| compound | symmetry | method | result |
|---|---|---|---|
| tetragonal Rb2SeBr2Cl4 | I4/mmm, no. 139 | r2SCAN+rVV10 | size of the Cl NMR quadrupolar coupling CQ 41.8 MHz; Cl NQR frequency ν_NQR (highest line) 20.9 MHz |
| triclinic C20H22F4I2N4O2 | P-1, no. 2 | r2SCAN+rVV10 | size of the I NMR quadrupolar coupling CQ 2015 MHz; I NQR frequency ν_NQR (highest line) 604 MHz |